[r²SCAN] Cu2O (Pn-3m), Zn on Cu's site, charge -1 (remark: such values missed their lab check, which had only other elements): defect-induced change in the 2p binding energy of one copper atom 3.8 Å from the center of the defect (initial-state model, relative to the perfect crystal) = -0.61 eV